Simulation summary

DFT-PBEsol run on CdPbSeTe in P3m1 finished: V/N = 36.7 A^3/atom